Simulation summary

Compound & Functional & Remark & Result \\
\hline
bond scission of adsorbed CH₃C(C)CH₃ that gives CH₃C(C)CH₂* and H* on ruthenium (101̄5) & rev-vdW-DF2 & - & carbon-hydrogen distance in the activated complex (bond being broken) 1.39 Å; magnitude of the imaginary vibrational wavenumber at the saddle point, slab kept rigid 694 cm^-1; net adsorbate charge at the transition state from Bader analysis -0.63 e; change in forward activation energy on including zero-point energy -0.08 eV \\
the reaction Mo(EtCp)2* + O* → Mo(cyclo[C(CHCH3)CHCHCHCH])(EtCp)* + OH* on Mo(110) & rev-vdW-DF2 & the barrier may be too low, as DFT didn't follow the whole path & carbon-hydrogen distance in the activated complex (bond being broken) 1.88 Å; length of the forming H-O bond in the transition state 1.03 Å; magnitude of the imaginary vibrational wavenumber at the saddle point, slab kept rigid 35 cm^-1; net adsorbate charge at the transition state from Bader analysis -1.97 e; change in forward activation energy on including zero-point energy -0.07 eV \\